First-principles data

[PET-OMat-S (machine-learned potential)] Ag1 Bi1 Ca1 [P-6m2]: formation energy from the elements = -0.5 eV atom⁻¹